| Compound | System | Functional | Mean separation of the defect's fluorine atom from 3 neighbouring gallium atoms [Å] |
|---|---|---|---|
| GaN | (F_N + Mn_Ga) complex, charge state +1, Cs symmetry | PBEsol at r2SCAN's lattice | 2.152 |